Computed values

N on O's site near the interface of amorphous HfO2 on amorphous In3GaZn2O8, 0.5 Å into the amorphous In3GaZn2O8 from interface 1 by HISS (remark: one site in one model; a metastable level in HSE06; the glass itself may hold the carrier; includes a wider rearrangement of the stack; its depth differs with its charge; the same calculation in HSE06 missed its lab check) => (+5/+4) charge transition level above the a-In₃GaZn₂O₈ VBM 2.43 eV